DFT results

Q: What does r2SCAN+rVV10 give for wurtzite-type Zn0.67Mg0.33O containing Ce at 2.08% of cation sites and charge-balancing cation vacancies at 2.08% of cation sites (zero stress, one Zn30Mg16CeO48 SQS supercell, coherent switching path through the planar layered-hexagonal structure) (remark: not checked against measurements; probably an upper bound)?
A: The switching barrier is 56.1 meV per formula unit.

Task: estimate the r2SCAN result for BP (F-43m) with Te on 1.56% of the P sites (6.7×10²⁰ cm⁻³) (periodic array of neutral dopants, at the undoped r2SCAN lattice) (remark: the same calculation in HSE06 missed its lab check).
Answer: change from spin-orbit coupling in the optical effective mass (undoped host with as many electrons in rigid bands) 0.0 %

Task: estimate the r2SCAN result for an O atom (bonded to 1 In, 1 Ga and 1 Zn; 1.75 Å from the defect) at interstitial H (charge -1; as a hydroxyl; nearest metals Zn at 2.5 Å, Ga at 2.7 Å, In at 2.7 Å, Zn at 2.7 Å and In at 2.9 Å) in amorphous indium gallium zinc oxide with an atomic ratio of In:Ga:Zn = 3:1:1 (remark: not checked against measurements; a learned potential made the glass; it may ionize in a larger cell; metals trap two of the electrons, and in HSE06 such forms are almost never as stable as charge +1; without the cell's charged background, about 0.2 eV higher per unit of positive charge; with the core hole its sign may differ).
Answer: initial-state O 1s binding-energy shift (relative to its element's mean in the defect-free film) 0.02 eV and initial-state O 1s binding-energy shift (relative to the same atom without the defect) 0.27 eV

Task: estimate the HSE06 on r2SCAN geometries result for an O atom (bonded to 4 In; 2.29 Å from the defect) at an O vacancy (charge +2; the missing O was bonded to 2 In and 1 Ga; nearest metals Ga at 2.0 Å, In at 2.0 Å, In at 2.5 Å, In at 3.4 Å and In at 3.4 Å) in amorphous In-Ga oxide (In:Ga = 2:1) (remark: such values missed their lab check; a learned potential made the glass).
Answer: quadrupole coupling C_Q of ¹⁷O -1.80 MHz

Task: estimate the r2SCAN molecular dynamics result for a struck Sb lattice atom in antimony telluride (Sb2Te3) (Bi2Te3-type, 6 Te nearest neighbours, 140 atoms, 0 K, lattice fixed at r2SCAN+rVV10, PKA launched about 3° off [0001], 53° away from a bonded neighbour, passing 2.2 Å from the Te atom lying 4.8 Å ahead) (remark: not checked against measurements; from the kinematics of one head-on collision with a free atom).
Answer: minimum Xe ion energy to give the threshold recoil (for any lasting damage) 4.20 eV and minimum electron energy to give the threshold recoil (for any lasting damage) 195 keV

Q: What does transition-state theory on PBEsol with r2SCAN+rVV10's prefactor give for an individual Mo adatom on Al(111) at +3% (tensile) in-plane biaxial strain (remark: not checked against measurements; functionals disagree on its spin; the prefactor is assumed, and may be tenfold off; only a scale, as the barrier is under 3 kT)?
A: The rate per path of exchange with a surface atom (250 °C) is 6.5e+11 s⁻¹ and the rate per path of exchange with a surface atom (400 °C) is 1.2e+12 s⁻¹.

Task: estimate the r2SCAN molecular dynamics result for the recoil ejection of F from the surface of F-modified TiN(100) (N → 3 F, 5.6 per nm²), initially bare (T = 0 K, cell area A = 0.71 nm², E_recoil = 10.77 eV, outward and ⊥ surface, F bound to 3 substrate Ti atoms, height −2.81 Å relative to the topmost atom, single trajectory).
Answer: magnetic moment within the F's atomic spheres (at 5.21 fs) 0.00 μB, magnetic moment within the F's atomic spheres (at 10.69 fs) 0.00 μB, magnetic moment within the F's atomic spheres (at 15.65 fs) 0.00 μB, magnetic moment within the F's atomic spheres (at 22.46 fs) 0.00 μB, magnetic moment within the F's atomic spheres (at 30.44 fs) 0.00 μB and magnetic moment within the F's atomic spheres (at 37.9 fs) 0.00 μB

Task: estimate the PBEsol result for F diffusion along the Σ7 (321)[-111] symmetric tilt grain boundary in bcc Mo (remark: the same calculation in r2SCAN missed its lab check).
Answer: energy of the substitutional F above the most stable state of F there 0.88 eV and energy of the interstitial F above the most stable state of F there 0.00 eV

Task: estimate the r2SCAN result for migration of the Cl_O–V_O pair in bromellite (beryllium oxide) (path: the lowest for long-range travel within one plane, charge +1) (remark: a rival form or path lies close; not checked against measurements).
Answer: migration barrier at a hydrostatic volume change of -1.5% 5.081 eV, migration barrier at a hydrostatic volume change of +1.5% 4.882 eV, migration barrier at -2% biaxial strain in the (001) plane 5.231 eV, migration barrier at +2% biaxial strain in the (001) plane 4.723 eV, migration barrier at -1% strain under uniaxial stress along [100] in the most favourable orientation 4.966 eV and migration barrier at +1% strain under uniaxial stress along [100] in the most favourable orientation 4.884 eV

Task: estimate the rev-vdW-DF2 result for an ordered monolayer of the sulfonic acid C6H6O3S (R-SO3H → RSO3* + H*, R = phenyl, H* on a surface anion) on bare m-ZrO2(-111) surface (remark: this kind of calculation missed its lab check).
Answer: packing density with the lowest energy per molecule (out of 2.25 and 4.51) 2.25 molecules/nm²

Q: What does HSE06 give for a single platinum atom adsorbed on a suspended GaS monolayer (remark: a charge is only barely stable)?
A: The most stable charge with Fermi level in mid gap is 0.00 e, the highest stable charge is 1 e and the lowest stable charge is -1 e.

Task: estimate the LAK on r2SCAN geometries result for a Ga atom (bonded to 4 O; 2.67 Å from the defect) at interstitial H (charge -1; as a hydroxyl; nearest metals Zn at 2.5 Å, Zn at 2.5 Å, In at 2.7 Å, Ga at 2.7 Å and Zn at 3.2 Å) in amorphous indium gallium zinc oxide with an atomic ratio of In:Ga:Zn = 2:1:3 (remark: such values missed their lab check; a learned potential made the glass; it may ionize in a larger cell; metals trap two of the electrons, and in HSE06 such forms are almost never as stable as charge +1).
Answer: quadrupole coupling C_Q of ⁷¹Ga -23.8 MHz